Simulation summary

HfS6Sn2 (R-3) by r2SCAN+D3(BJ) → mass density 4.859 g cm⁻³, average nearest-neighbour interatomic distance 2.565 Å, a-axis length 6.343 Å, lattice constant c 17.90 Å, average nearest-neighbor distance at the 6-coordinate Hf site 2.569 Å